First-principles data

Crystal, Space group, Functional, Lowest ω_opt(Γ) (< 0 if imaginary) [cm^-1], Direction-averaged lattice contribution to the thermal conductivity at room temperature [W/(m·K)], in-plane (⊥ c) lattice thermal conductivity at room temperature [W/(m·K)], c-axis component of the lattice thermal conductivity tensor at room temperature [W/(m·K)], "Mean phonon thermal conductivity κph at room temperature, excluding phonon-isotope scattering [W/(m·K)]", Average high-frequency dielectric constant
LiCdSeCl, R3m, DFT-PBEsol, 52.84, 3.434, 3.907, 2.490, 3.483, 4.673